{"formula": "rhombohedral ScWN3", "sg": "R3c, rhombohedral", "xc": "r2SCAN", "effective mass of electrons [m₀]": 0.60}
{"formula": "triclinic BiSb3Nb4O16", "sg": "P1, triclinic", "xc": "PBEsol", "remark": "doubtful: the cell isn't fully relaxed", "effective mass of electrons [m₀]": 1.39}
{"formula": "cubic HfRuAl2", "sg": "F-43m, cubic", "xc": "r2SCAN", "remark": "doubtful: the gap is so narrow that the bands may be inverted", "effective mass of electrons [m₀]": 0.29}
{"formula": "caesium silver bismuth bromide double perovskite", "case": "at 2 GPa", "xc": "r2SCAN", "effective mass of electrons [m₀]": 0.29}